First-principles data

DFT (PBE) run on orthorhombic NiSn4 [Ccce, #68] finished: volume = 23 Å³ per atom
DFT (PBEsol) run on monoclinic Mg2SiGeO6 [Cm, #8], [010]–[100] shear strain: +2.25% finished: computed bandgap energy = 3.4 eV